First-principles data

compound	theory	remark	result	experiment
Au (111) (Fm-3m)/YPd<sub>3</sub> (111) (Pm-3m)	r²SCAN+rVV10	-	W<sub>sep</sub> 3.08 J m⁻²; minimum interfacial distance 2.84 Å; Φ(film) − Φ(substrate) 1.04 eV	-
Li (100) (Im-3m)/Pt<sub>2</sub>Ge<sub>3</sub> (201) (Pnma)	r²SCAN+rVV10	-	W<sub>sep</sub> 2.22 J m⁻²; minimum interfacial distance 2.44 Å; Φ(film) − Φ(substrate) -1.66 eV	-
In (101) (I4/mmm)/SrHg (111) (Pm-3m)	r²SCAN+rVV10	-	W<sub>sep</sub> 1.20 J m⁻²; minimum interfacial distance 3.03 Å; Φ(film) − Φ(substrate) 0.924 eV	-
La<sub>2</sub>Zr<sub>2</sub>O<sub>7</sub> (110) (Fd-3m)/LaAlO<sub>3</sub> (10-14) (R-3c)	r²SCAN+rVV10	-	W<sub>sep</sub> 1.02 J m⁻²; minimum interfacial distance 2.06 Å; dipole-induced potential shift at the interface -0.723 eV	-
FeNi (001) (P4/mmm)/CsPbF<sub>3</sub> (100) (Pm-3m)	r²SCAN+rVV10	this method failed a lab check: work of separation	W<sub>sep</sub> 0.791 J m⁻²	-
ScN (100) (Fm-3m)/Zr<sub>3</sub>GeO<sub>8</sub> (001) (I-42m)	r²SCAN+rVV10	-	W<sub>sep</sub> 1.54 J m⁻²; minimum interfacial distance 2.04 Å; dipole-induced potential shift at the interface -1.63 eV	-
ScS (100) (Fm-3m)/Ir (100) (Fm-3m), lattice match 3	r²SCAN+rVV10	-	W<sub>sep</sub> 3.29 J m⁻²; minimum interfacial distance 2.54 Å; Φ(film) − Φ(substrate) -2.99 eV	-
CuBr (110) (F-43m)/Si (110) (Fd-3m), lattice match 3	r²SCAN+rVV10	-	W<sub>sep</sub> 1.24 J m⁻²; minimum interfacial distance 2.22 Å; dipole-induced potential shift at the interface -0.406 eV	-
Sr<sub>3</sub>GeO (100) (Pnma)/BaSnO<sub>3</sub> (110) (Pm-3m)	r²SCAN+rVV10	-	W<sub>sep</sub> 1.98 J m⁻²; minimum interfacial distance 2.42 Å; dipole-induced potential shift at the interface -2.25 eV	-
Cmcm ZrGe2(001) on Im-3m Fe(110)	r²SCAN+rVV10	-	W<sub>sep</sub> 3.10 J m⁻²; minimum interfacial distance 2.27 Å; Φ(film) − Φ(substrate) -0.684 eV	-
Fm-3m YB12(100) on Pnma La2TiO5(001)	r²SCAN+rVV10	this method failed a lab check: work of separation	W<sub>sep</sub> 1.65 J m⁻²	-
YSi<sub>2</sub> (10-10) (P6/mmm)/SiC (110) (F-43m)	r²SCAN+rVV10	this method failed a lab check: work of separation	W<sub>sep</sub> 2.32 J m⁻²	-
Fd-3m MgAl2O4(110) on Fm-3m RbBr(110)	r²SCAN+rVV10	-	W<sub>sep</sub> 0.470 J m⁻²; minimum interfacial distance 2.49 Å; dipole-induced potential shift at the interface 0.911 eV	-
Ni<sub>2</sub>Ge (001) (Pnma)/Cu<sub>2</sub>HgGeS<sub>4</sub> (110) (I-42m)	r²SCAN+rVV10	this method failed a lab check: work of separation	W<sub>sep</sub> 2.11 J m⁻²	-
LiZnN (110) (F-43m)/BiScO<sub>3</sub> (010) (Cc)	r²SCAN+rVV10	-	W<sub>sep</sub> 1.39 J m⁻²; minimum interfacial distance 1.73 Å	-
CdSe (10-10) (P6<sub>3</sub>mc)/Al<sub>2</sub>TiO<sub>5</sub> (011) (Cmcm)	r²SCAN+rVV10	-	W<sub>sep</sub> 0.303 J m⁻²; minimum interfacial distance 2.47 Å; dipole-induced potential shift at the interface 0.419 eV	-
Mg (10-10) (P6<sub>3</sub>/mmc)/RbCaF<sub>3</sub> (100) (Pm-3m)	r²SCAN+rVV10	this method failed a lab check: work of separation	W<sub>sep</sub> 0.568 J m⁻²	-
Pm-3m FeCo(110) on Pnnm OsP2(010)	r²SCAN+rVV10	this method failed a lab check: work of separation	W<sub>sep</sub> 3.34 J m⁻²	-
Fm-3m Rb2TeCl6(100) on Pbca HfO2(010)	r²SCAN+rVV10	-	W<sub>sep</sub> 0.465 J m⁻²; minimum interfacial distance 2.66 Å; dipole-induced potential shift at the interface -2.53 eV	-
BaTe (100) (Fm-3m)/TbN (100) (Fm-3m)	r²SCAN+rVV10	-	W<sub>sep</sub> 0.495 J m⁻²; minimum interfacial distance 3.32 Å; dipole-induced potential shift at the interface -0.00252 eV	-
In (001) (I4/mmm)/Cu<sub>2</sub>GeS<sub>3</sub> (010) (Cc)	r²SCAN+rVV10	this method failed a lab check: work of separation	W<sub>sep</sub> 0.857 J m⁻²	-
Ni (111)–Ga<sub>2</sub>O<sub>3</sub> (0001) (corundum structure) interface	r²SCAN+rVV10	this method failed a lab check: a work of adhesion's change between two substrates	W<sub>sep</sub> 1.45 J m⁻²; work of adhesion (lesser of the work of separation and twice the metal surface energy) 1.45 J m⁻²; contact angle 114 degrees	-
MoO<sub>2</sub> (10-1) (P2<sub>1</sub>/c)/NbN (10-10) (P-6m2)	r²SCAN+rVV10	-	W<sub>sep</sub> 1.61 J m⁻²; minimum interfacial distance 2.03 Å; Φ(film) − Φ(substrate) -0.866 eV	-
Pnma Sb2S3(100) on Cmce BaB2Se6(001)	r²SCAN+rVV10	-	W<sub>sep</sub> 0.222 J m⁻²; minimum interfacial distance 3.47 Å; dipole-induced potential shift at the interface 0.0181 eV	-
PbS (100) (Fm-3m)/SrHCl (001) (P4/nmm)	r²SCAN+rVV10	-	W<sub>sep</sub> 0.428 J m⁻²; minimum interfacial distance 2.94 Å; dipole-induced potential shift at the interface -0.448 eV	-
Cmce Ba5Sb4(100) on Pmn21 Te2SO7(010), fit 2	r²SCAN+rVV10	-	W<sub>sep</sub> 0.857 J m⁻²; minimum interfacial distance 2.65 Å; dipole-induced potential shift at the interface -1.44 eV	-
Ru<sub>2</sub>B<sub>3</sub> (10-12) (P6<sub>3</sub>/mmc)/Al<sub>5</sub>C<sub>3</sub>N (0001) (P6<sub>3</sub>/mmc)	r²SCAN+rVV10	this method failed a lab check: work of separation	W<sub>sep</sub> 2.12 J m⁻²	-
P-4m2 InGaP2(100) [zincblende (110)] on Pnnm CaCl2(110)	r²SCAN+rVV10	-	W<sub>sep</sub> 0.454 J m⁻²; minimum interfacial distance 2.43 Å; dipole-induced potential shift at the interface -0.202 eV	-
Pnma NiSi(011) on P-4m2 HgCdTe2(001) [zincblende (100)]	r²SCAN+rVV10	this method failed a lab check: work of separation	W<sub>sep</sub> 0.869 J m⁻²	-
Cu(001) on ZrO2(001) (baddeleyite structure)	r²SCAN+rVV10	this method failed a lab check: a work of adhesion's change between two substrates	W<sub>sep</sub> 1.20 J m⁻²; work of adhesion (lesser of the work of separation and twice the metal surface energy) 1.20 J m⁻²; contact angle 114 degrees	Cu on ZrO2: work of adhesion 0.65 J/m² (liquid metal)
Tl (0001)–Ta<sub>2</sub>C (01−11) (anti-CdI2 type) interface	r²SCAN+rVV10	-	W<sub>sep</sub> 1.74 J m⁻²; work of adhesion (lesser of the work of separation and twice the metal surface energy) 0.938 J m⁻²; contact angle 0 degrees; equilibrium interface separation d<sub>eq</sub> 2.53 Å	-
Ima2 Ca2Al2O5(010) on Pca21 HfO2(110)	r²SCAN+rVV10	-	W<sub>sep</sub> 2.36 J m⁻²; minimum interfacial distance 1.80 Å; dipole-induced potential shift at the interface 0.573 eV	-